crystal & method & remark & result \\
\hline
Cl grain-boundary diffusion in fcc Ir along the Σ5 (210)[001] symmetric tilt boundary & r2SCAN & this method missed its lab check & E$_{a}$ along [001], with any defect formation energy included 2.11 eV; E$_{a}$ along [1$\bar{2}$0], with any defect formation energy included 2.63 eV; activation energy in the easiest direction minus the bulk value -1.08 eV; difference between grain-boundary and bulk activation energies plus segregation energy (lowest-barrier direction) -3.13 eV \\
C diffusion along the Σ11 (332)[1-10] symmetric tilt grain boundary in bcc Mo & r2SCAN & this method missed its lab check & E$_{a}$ along [1$\bar{1}$0], with any defect formation energy included 2.16 eV; E$_{a}$ along [11$\bar{3}$], with any defect formation energy included 1.19 eV; activation energy in the easiest direction minus the bulk value -0.13 eV; difference between grain-boundary and bulk activation energies plus segregation energy (lowest-barrier direction) -2.27 eV \\
Si diffusion along the Σ9 (114)[1-10] symmetric tilt grain boundary in fcc Rh & PBEsol & the same calculation in r2SCAN missed its lab check & E$_{a}$ along [1$\bar{1}$0], with any defect formation energy included 2.33 eV; E$_{a}$ along [22$\bar{1}$], with any defect formation energy included 2.47 eV; activation energy in the easiest direction minus the bulk value -0.91 eV; difference between grain-boundary and bulk activation energies plus segregation energy (lowest-barrier direction) -1.33 eV \\